1. RbAgIn2Br8 in P-1, at 4 GPa: PBEsol direction-averaged hole mass mh (harmonic mean) 1.496 m_e
2. Ba2ScTaO6 in Pmm2, -3% isotropic strain within the (010) plane: LAK (remark: doubtful) direction-averaged hole mass mh (harmonic mean) 1.644 m_e
3. wurtzite mercury sulfide, fixed CdS cell: mBJ direction-averaged hole mass mh (harmonic mean) 0.248 m_e
4. ScInY2O6 in R3, -3% (10-10) biaxial strain, out-of-plane dimension fixed: PBEsol (remark: doubtful) direction-averaged hole mass mh (harmonic mean) 2.574 m_e, elastic strain energy 26.69 meV atom⁻¹